Simulation summary

Measurements on TlAgSe2 (phase not stated) find a band gap of 0.72 eV. We ran DFT-LDA on TlAgSe$_{2}$ (space group No. 119) and found that its calculated energy gap is 0.00 eV.
We ran DFT-LDA on ZnCd2F2Br4 (space group Pmmm) and found that its mean atomic volume is 27.4 Å3/atom.
When MnCdS$_{2}$ (space group No. 164) is calculated with r²SCAN (remark: not the ground state; doubtful), the directional harmonic mean hole mass ⟨1/m$_{h}$*⟩⁻¹ is 0.675 m_0.
When ordered Na$_{0.4}$Li$_{0.6}$F (space group No. 139) (-3% equibiaxial strain in (001)) is calculated with PW91, the calculated energy gap is 7.45 eV.
We ran GGA-PBEsol on a sheet of SnCdTe2 and found that its work function is 4.31 eV.
We ran MACE-MPA-0 (machine-learned potential) on Ta$_{3}$WO$_{8}$ (space group No. 65) (remark: doubtful: it relaxed to a cell whose proportions differ from the given one's by over 8%) and found that its mean atomic volume is 12.2 Å3/atom.
We ran DFT-LDA on CuAg$_{2}$Co (space group No. 160) (ε_[0001] = -3%, uniaxial) and found that its mean atomic volume is 13.3 Å3/atom.
We ran LAK on cubic GaMo$_{4}$Se$_{8}$ and found that its magnetic moment per atom is 0.08 μB per atom.